SrB2O4 [I-4] was studied in r2SCAN, where its theoretical energy band gap equals 6.5 eV.
Within HSE06, elpasolite-type F6GaK2Na is found to have a theoretical energy band gap of 8.8 eV.
Within r2SCAN, Co3PdPtCu [C2] is found to have a total magnetic moment per atom of 1.1 μB per atom.
GeTi6Zn [Pm-3, No. 200] was studied in r2SCAN, where its mass per unit volume equals 5.53 g/cc, its formation energy with respect to competing phases equals 37 meV atom⁻¹, its cohesion energy equals 4.46 eV/atom and its D(E_F) equals 0.91 per eV per atom.